Calculated properties

We ran HSE06 hybrid DFT on RbNa2Li3P2 (R-3m) and found that its calculated direct gap Eg,dir is 1.906 eV and its hole effective mass (harmonic mean over directions) is 0.842 mₑ.
We ran SevenNet-0 (machine-learned potential) on monoclinic KTi₂NbO₆ (C2/m) and found that its ΔHf is -2.60 eV/atom.